| Formula | Symmetry | Case | Functional | Remark | Axial ⁴⁷Ti hyperfine coupling b (A∥ = a + 2b) [MHz] |
|---|---|---|---|---|---|
| HfO2 | Pca21 | C on O's site next to Ti on Hf's site, charge +1, spin 1/2, on the O site with 3 Hf at a mean 2.10 Å, about C1 symmetry, nucleus: Ti with 6 O at 1.92 to 2.20 Å and 1 C at 1.94 Å, part of the defect, 1.94 Å from the atom with the most spin | r2SCAN on HSE06 geometries | transition-metal guests' couplings missed their lab check; this charge is never the stable one; the electron may be partly the host's own; the orbital term is left out, and may be large; in a test radical the isotropic part was over 25% off the all-electron value | -3.72 |